According to HSE06, F4 In3 Lu1 O4 (space group P1, No. 1) (remark: doubtful: it includes the strain energy of another functional's geometry) has an energy relative to the composition-weighted average of InOF and LuOF in their P21/c forms of 10.19 meV/atom.
At the WC level, F2 In1 Lu1 O2 (space group Pc, No. 7) (remark: doubtful: it includes the strain energy of another functional's geometry) shows an energy relative to the composition-weighted average of InOF and LuOF in their P21/c forms of 21.79 meV/atom.